| Crystal | Space group | Theory | Remark | Highest optical phonon frequency at Γ [cm^-1] |
|---|---|---|---|---|
| AgAlTe2 | Pmn2_1 | r2SCAN+rVV10 | without LO-TO splitting | 364 |
| Sr3CaRhO6 | R-3c | PBEsol+U | without LO-TO splitting | 582 |
| V4S9Br4 | P4/nmm | r2SCAN+rVV10 | without LO-TO splitting | 581 |
| MnTa2S5 | Cmcm | r2SCAN+rVV10 | has imaginary modes; without LO-TO splitting | 403 |
| CaFeOSe | Pnma | r²SCAN | without LO-TO splitting | 587 |
| cuprorivaite (CaCuSi4O10) | - | r²SCAN | without LO-TO splitting | 1293 |
| Ba2YBiO6 | C2/m | r²SCAN | without LO-TO splitting | 691 |
| AgHg2AlS4 | I-42m | r²SCAN | without LO-TO splitting | 423 |
| Co4B6O13 | I-43m | r2SCAN+U | without LO-TO splitting | 1081 |
| Ca2B2O5 | P2_1/c | r²SCAN | without LO-TO splitting | 1389 |
| Sr2BiAlS5 | Cmc2_1 | r²SCAN | without LO-TO splitting | 498 |
| kotoite-type Mg3(BO3)2 | - | r²SCAN | without LO-TO splitting | 1327 |
| CaNiGa2 | Cmcm | r²SCAN | without LO-TO splitting | 231 |
| WOF3 | P212121 | r2SCAN+U | without LO-TO splitting | 920 |
| C10H8O6Zn | C2/c | r2SCAN+rVV10 | without LO-TO splitting | 3209 |
| Sr3MnSi2O8 | P-3m1 | r2SCAN+U | has imaginary modes; without LO-TO splitting | 1033 |
| Ba2ErCl7 | P21/c | r2SCAN+rVV10 | without LO-TO splitting | 267 |
| P2Se | P2_1/m | r2SCAN+rVV10 | without LO-TO splitting | 459 |
| Yb2O2S | P-3m1 | PBEsol+U | without LO-TO splitting | 473 |
| Sr3PtGa10O20 | C2/m | r²SCAN | without LO-TO splitting | 823 |
| ThRu4P12 | Im-3 | r²SCAN | without LO-TO splitting | 427 |
| SrPdIn4 | Cmcm | r²SCAN | without LO-TO splitting | 179 |
| SrCuMnSe3 | P2_1/m | r²SCAN | has imaginary modes; without LO-TO splitting | 220 |
| NdS2 | P21/c | r²SCAN | without LO-TO splitting | 406 |